First-principles data

We ran r2SCAN meta-GGA on Nb2V4O9 (Cc) and found that its shear modulus is 86 GPa and its Young's modulus is 222 GPa.
When triclinic TaVS6 (P-1, #2) is calculated with r2SCAN meta-GGA, the shear modulus is 21 GPa and the Young's modulus is 53 GPa.